Calculated properties

MgIr2O4 (space group Fd-3m)
functional: MACE-MPA-0 (machine-learned potential)
G_Hill: 4.70 GPa
Hill Young's modulus EH: 13.94 GPa
elastic modulus C11: 149.7 GPa
elastic modulus C12: 130.8 GPa
elastic modulus C44: 2.82 GPa

RuMo2Si6 (space group P-3m1), in the RuCo2Si6 lattice
functional: r2SCAN meta-GGA
average nearest-neighbour interatomic distance: 2.307 angstrom
mean Mo-site bond distance (CN = 8): 2.383 angstrom